First-principles data

Q: What does GFN1-xTB (tight binding) give for a neutral Ge vacancy (next to 4 Si) in Si4Ge3Sn (P3m1) (32-atom cell)?
A: The DOS within ~0.4 eV of E_F is 0.268 states/eV per atom.

Task: estimate the r2SCAN meta-GGA result for Ag2Al5 (R-3m).
Answer: DOS within ~0.4 eV of E_F 0.329 states/eV per atom

Q: What does r2SCAN meta-GGA give for HfZrCN (R3m, No. 160)?
A: The DOS within ~0.4 eV of E_F is 0.228 states/eV per atom.

Q: What does DFT (PBE) give for a Hf atom occupying a Ti lattice site (Hf_Ti) in A15 IrTi₃ (Pm3̄n, No. 223) (16.7% Hf)?
A: The DOS within ~0.4 eV of E_F is 1.220 states/eV per atom.

Task: estimate the DFT (PBE) result for a neutral Se interstitial in Ti5Se4 (I4/m) (27-atom cell).
Answer: DOS within ~0.4 eV of E_F 0.737 states/eV per atom

Task: estimate the DFT (PBEsol) result for a neutral Ag-on-S antisite defect (Ag_S) in InAgSTe (R3m, No. 160) (28-atom cell).
Answer: DOS within ~0.4 eV of E_F 0.377 states/eV per atom

Q: What does DFT (PBEsol) give for a Si atom occupying a Sb lattice site (Si_Sb) in BiNb₆Sb (Pm3̄, No. 200) (1 in 4)?
A: The DOS within ~0.4 eV of E_F is 0.780 states/eV per atom.

Task: estimate the DFT (PBE) result for a Ta atom occupying a Hf lattice site (Ta_Hf) in Hf₂S (P6₃/mmc, No. 194) (1 in 16).
Answer: DOS within ~0.4 eV of E_F 0.491 states/eV per atom

Task: estimate the DFT (PBEsol) result for a neutral Mo-on-W antisite defect (Mo_W) in ordered W₀.₅Mo₀.₅N (P6₃/mmc, No. 194) (32-atom cell).
Answer: DOS within ~0.4 eV of E_F 0.404 states/eV per atom

Q: What does r2SCAN meta-GGA give for ordered PdSi₀.₇₅Ge₀.₂₅ (Pm, No. 6)?
A: The DOS within ~0.4 eV of E_F is 0.248 states/eV per atom.

Task: estimate the DFT (PBEsol) result for an In atom occupying an Al lattice site (In_Al) (site 1 of 4) in Al₇Cu (C2/m, No. 12) (1 in 21).
Answer: DOS within ~0.4 eV of E_F 0.376 states/eV per atom

Task: estimate the r2SCAN meta-GGA result for HgY (Pm3̄m, No. 221).
Answer: DOS within ~0.4 eV of E_F 0.769 states/eV per atom

Task: estimate the DFT (PBE) result for GaAl6 (C2/m).
Answer: DOS within ~0.4 eV of E_F 0.389 states/eV per atom

Task: estimate the r2SCAN meta-GGA result for SnSi₄Ge₄C (Cm, No. 8).
Answer: DOS within ~0.4 eV of E_F 0.082 states/eV per atom

Q: What does DFT-LDA give for a neutral Si vacancy (V_Si) (site 2 of 4) in Ni₃PdSi₄ (Pm, No. 6) (32-atom cell)?
A: The DOS within ~0.4 eV of E_F is 0.287 states/eV per atom.

Q: What does DFT (PBEsol) give for AlMo₃C₂ (P6₃/mmc, No. 194)?
A: The DOS within ~0.4 eV of E_F is 0.714 states/eV per atom, the Voigt–Reuss–Hill shear modulus is 115.5 GPa, the VRH Young's modulus is 297.4 GPa, the C11 is 382.6 GPa, the C12 is 155.0 GPa and the C13 is 160.2 GPa.